Simulation summary

Within r²SCAN, PtGeO$_3$ in Pnma, orthorhombic is found to have a density ρ of 8.95 g/cm³, an energy relative to competing phases of 249 meV atom⁻¹ and an E$_{coh}$ per atom of 4.66 eV per atom.